thermal ALD of WSi2 on Si-terminated tetragonal WSi2(112) from W(CH3)6, then SiH4, then H2, doses: 10 Pa for 2 s then 100 Pa for 10 s then 100 Pa for 10 s, with 5 s purges by a mean-field microkinetic model on rev-vdW-DF2 (worse than guessing on published processes) (remark: this model missed its lab check; growth from the precursor alone may be false; the model has no sink for the precursor's carbon, so any that stays limits growth; saturation is unsure, as dense layers rebuild the surface; self-limited growth, with solid C favoured; the precursor alone deposits more if its residues can form a compound) -> net Si growth per cycle (300 °C) 0.69 atoms/nm², net W growth per cycle (300 °C) 0.34 atoms/nm²
thermal ALD of TaSi2 on Si-terminated TaSi2(10-12) using TaI5, SiCl4 and H2 in sequence, doses: 10 Pa for 2 s then 100 Pa for 10 s then 100 Pa for 10 s, with 5 s purges by a mean-field microkinetic model on rev-vdW-DF2 (worse than guessing on published processes) (remark: this model missed its lab check; growth from the precursor alone may be false; no growth of TaSi2, with solid Ta3I7 favoured; that may be false, as this functional puts deposition too far uphill; not yet steady) -> net Si growth per cycle (200 °C) -0.033 atoms/nm², net Ta growth per cycle (200 °C) -0.016 atoms/nm²
thermal ALD of TiSi2 on Si-terminated C49-TiSi2(021) (axes a < c < b) from Ti(N(CH3)2)4, then SiH4, doses: 10 Pa for 2 s then 100 Pa for 10 s, with 5 s purges by a mean-field microkinetic model on optB88-vdW//rev-vdW-DF2 (worse than guessing on published processes) (remark: this model missed its lab check; the model has no sink for the precursor's carbon, so any that stays limits growth; no growth of TiSi2, with solid SiC favoured; that may be false, as this functional puts deposition too far uphill) -> net Si growth per cycle (400 °C) 0.00 atoms/nm², net Ti growth per cycle (400 °C) 0.00 atoms/nm²